DFT results

Q: What does DFT (PBEsol) give for isolated Cu_ad on Ir(111) with a 1/4 ML Cl adlayer (remark: the adatom is metastable, as it's lower once it enters or rearranges the surface; the added element's arrangement is assumed)?
A: The shortest adatom–Cl bond length at the global-minimum site is 2.15 Å, the vertical adatom height in the most favourable adsorption site, referenced to the clean surface's outermost atom is 0.28 Å, the Bader partial charge at the energetically preferred site is 0.55 e and the size of the adatom's Hirshfeld spin moment at its lowest-energy binding site is 0.00 μ_B.

Task: estimate the r2SCAN+rVV10 result for an adsorbed Al monomer on fully Cl-capped Si(111) (one Cl per topmost Si) (remark: may depend on the cell and k-mesh).
Answer: nearest Cl neighbor distance in the transition-state geometry of the most favorable hop 2.51 Å, z_TS − z_top(clean) for the lowest-barrier hop 1.53 Å and abs(μ_spin) on the adatom (Hirshfeld, easiest-hop saddle) 0.00 μ_B

Q: What does DFT (PBEsol) give for isolated Ru_ad on Rh(111) with a 1/4 ML Cl adlayer (remark: the adatom is metastable, as it's lower once it enters or rearranges the surface; functionals disagree on its spin; the added element's arrangement is assumed)?
A: The shortest adatom–Cl bond length at the global-minimum site is 2.25 Å, the vertical adatom height in the most favourable adsorption site, referenced to the clean surface's outermost atom is 0.01 Å, the Bader partial charge at the energetically preferred site is 0.52 e and the size of the adatom's Hirshfeld spin moment at its lowest-energy binding site is 0.00 μ_B.